PBEsol gives the (110) L10 PdCd surface (6.4-Å-thick slab) a density of electronic states g(E) within roughly 0.2 eV on either side of the Fermi level of 0.390 states/eV per atom.

PBEsol gives the (11-20) VZrCN surface (No. 166) (4.6-Å-thick slab) a density of electronic states g(E) within roughly 0.2 eV on either side of the Fermi level of 0.488 states/eV per atom.

r2SCAN predicts that the (110) surface of Sc5RuPd4 (P4/mmm) (6.9 Å film) (remark: doubtful) has a density of electronic states g(E) within roughly 0.2 eV on either side of the Fermi level of 0.720 states/eV per atom.

SG4 predicts that a (001) film of BaMg2Au (thickness ≈ 13 Å, indices referred to the ordered cell, Cd substituted for the outermost Mg) has a density of electronic states g(E) within roughly 0.2 eV on either side of the Fermi level of 0.618 states/eV per atom.

r2SCAN predicts that the (101) Mg2NbPd3 surface (No. 123) (14.1-Å-thick slab) has a density of electronic states g(E) within roughly 0.2 eV on either side of the Fermi level of 0.512 states/eV per atom.

r2SCAN predicts that Mg5Cu (No. 189) has a density of electronic states g(E) within roughly 0.2 eV on either side of the Fermi level of 0.262 states/eV per atom.

r2SCAN predicts that the (100) surface of FePdNi4 (C2/m) (15.1 Å film) has a density of electronic states g(E) within roughly 0.2 eV on either side of the Fermi level of 0.748 states/eV per atom, a spin polarisation near the Fermi level of -62.52 % and a maximum atom-resolved spin moment of 3.227 μB.

PBEsol predicts that a (10-10) film of Ti3In (thickness ~10 Å, Bi replacing the outermost In atoms) has a density of electronic states g(E) within roughly 0.2 eV on either side of the Fermi level of 1.268 states/eV per atom, a spin polarisation near the Fermi level of 3.16 % and a maximum atom-resolved spin moment of 0.583 μB.